Formula & Symmetry & Case & Method & Remark & Result \\
\hline
manganese vanadium oxide Mn2V2O7 & No. 12 & neutral missing Mn atom, simulation box of 33 atoms & LDA+U & - & M_tot per cell 23 μB; largest local magnetic moment (spin contribution) 4.350 μB \\
Al2NP & No. 156 & Ge incorporated on the P sublattice, site fraction 1/9 & SCAN & doubtful: the moment doesn't fit the electron count, so bands are partly filled on this k-mesh & M_tot per cell 0.630 μB; largest local magnetic moment (spin contribution) 0.135 μB \\
GaBSb2 & No. 115 & neutral B self-interstitial, simulation box of 64 atoms & PBE & doubtful: the moment doesn't fit the electron count, so bands are partly filled on this k-mesh & M_tot per cell 0.634 μB; largest local magnetic moment (spin contribution) 0.048 μB \\
Ge3Si & No. 115 & neutral missing Ge atom (next to 2 Ge and 2 Si), simulation box of 32 atoms & r2SCAN & doubtful & M_tot per cell 0.365 μB; largest local magnetic moment (spin contribution) 0.094 μB \\
pyrite-type CdS2 & - & Br incorporated on the S sublattice, site fraction 1/16 & r2SCAN & doubtful & M_tot per cell 1 μB \\
gallium nitride GaN & No. 186 & Cd incorporated on the Ga sublattice, biaxial ε_∥ = +4.5% on (0001), doping level 1/18 & PBEsol & doubtful: the moment doesn't fit the electron count, so bands are partly filled on this k-mesh & M_tot per cell 0.823 μB; largest local magnetic moment (spin contribution) 0.086 μB \\
rhombohedral CrCl3 & R-3 & Co substituting for Cr, 1 in 8 & LDA & - & M_tot per cell 3 μB; largest local magnetic moment (spin contribution) 2.749 μB \\
Sr2H2ClBr & No. 99 & Se incorporated on the Cl sublattice, site fraction 1/4 & PBE+D3(BJ) & - & M_tot per cell 0.926 μB; largest local magnetic moment (spin contribution) 0.514 μB \\
manganese bismuth telluride MnBi2Te4 & No. 166 & I incorporated on the Te sublattice (next to 3 Mn), site fraction 1/16 & LDA & doubtful: the moment doesn't fit the electron count, so bands are partly filled on this k-mesh & M_tot per cell 19.53 μB; largest local magnetic moment (spin contribution) 4.055 μB \\
Ga5AlP2As4 & No. 6 & Ge incorporated on the As sublattice (site 2 of 4), 12.5% Ge substitution & PBE+D3 & doubtful & M_tot per cell 0.238 μB; largest local magnetic moment (spin contribution) 0.022 μB \\
NaBaCeAsO6 & No. 216 & neutral antisite Na on the Ce sublattice, simulation box of 40 atoms & PBE & doubtful: the moment doesn't fit the electron count, so bands are partly filled on this k-mesh & M_tot per cell 2.336 μB; largest local magnetic moment (spin contribution) 0.144 μB \\
rutile MgF2 & P42/mnm & neutral F vacancy, 24-atom cell & HSE06@PBE & doubtful & M_tot per cell 1 μB; largest local magnetic moment (spin contribution) 0.037 μB \\